DFT-HSE06 predicts that a Pt dopant on a Ti site (Pt_Ti) in anatase TiO₂ [I4₁/amd] has a closest platinum–oxygen distance, charge state +1 of 1.93 Å, a displacement of Pt from the lattice site in charge state +1 of 0.00 Å, a closest platinum–oxygen distance, charge state 0 of 1.98 Å, a displacement of Pt from the lattice site in charge state 0 of 0.00 Å, a closest platinum–oxygen distance, charge state -2 of 1.94 Å and a displacement of Pt from the lattice site in charge state -2 of 0.82 Å.
DD-RSH-CAM gives a Pt dopant on a Mg site (Pt_Mg) in MgO [Fm3̄m] a closest platinum–oxygen distance, charge state -1 of 2.25 Å, a displacement of Pt from the lattice site in charge state -1 of 0.00 Å, a closest platinum–oxygen distance, charge state -2 of 2.01 Å and a displacement of Pt from the lattice site in charge state -2 of 0.92 Å.
DD-RSH-CAM gives a Pt dopant on an In site (Pt_In) in ZnInGaO₄ [R3m] (remark: this charge state isn't settled) a closest platinum–oxygen distance, charge state -1 of 2.07 Å and a displacement of Pt from the lattice site in charge state -1 of 0.01 Å.
DD-RSH-CAM predicts that a Pt dopant on an Al site (Pt_Al) in sapphire (Al₂O₃) has a closest platinum–oxygen distance, charge state +3 of 1.91 Å, a displacement of Pt from the lattice site in charge state +3 of 0.13 Å, a closest platinum–oxygen distance, charge state +2 of 1.89 Å, a displacement of Pt from the lattice site in charge state +2 of 0.10 Å, a closest platinum–oxygen distance, charge state +1 of 1.97 Å and a displacement of Pt from the lattice site in charge state +1 of 0.09 Å.
DFT-r2SCAN gives Pt on Zr's site in monoclinic ZrO2 [P21/c] a closest platinum–oxygen distance, charge state -2 of 1.97 Å, a displacement of Pt from the lattice site in charge state -2 of 0.84 Å, a closest platinum–oxygen distance, charge state -4 of 1.93 Å and a displacement of Pt from the lattice site in charge state -4 of 1.41 Å.